Crystal & Case & Method & Remark & Result \\
\hline
TiN(111), with a full layer of NH in the places of the next N & B atom (bonded to 3 Cl, and to N of the surface) of intact adsorbed BCl3, coverage 1.08 per nm² & PBEsol ΔSCF on r2SCAN+rVV10 geometries & not checked against measurements; an idealized termination & E$_B$(B 1s) + Φ(adsorbate-free surface) − E$_B$(B 1s of B bonded to 3 Cl in gas-phase BCl$_3$) -4.93 eV \\
bare cubic TaN(100), distorted & B atom (bonded to 3 Cl, and to N of the surface) of intact adsorbed BCl3, coverage 0.65 per nm² & r2SCAN ΔSCF on r2SCAN+rVV10 geometries & not checked against measurements; the thin slab distorts; the surface is metastable, as it has a lower form; the slab is probably too thin, so it may be 0.4 eV off; a bond of the surface opens & E$_B$(B 1s) + Φ(adsorbate-free surface) − E$_B$(B 1s of B bonded to 3 Cl in gas-phase BCl$_3$) -3.70 eV; boron 1s chemical shift (initial-state part, relative to boron bonded to 3 Cl in BCl$_3$ vapour, after adding the work function of the surface without adsorbates) -1.05 eV; final-state (FS) term of the B 1s CLS (ref. B bound to 3 Cl in BCl$_3$ gas, adsorbate-free surface WF added) -2.65 eV \\